## CdSbO2Br (space group Cmcm), (130) surface
DFT-r2SCAN results
remark: perhaps lowered by a distortion
specific surface energy: 0.35 J m⁻²